Al2PAs (P-4m2)
functional: GGA-PBE
mean atomic volume: 22 Å³ per atom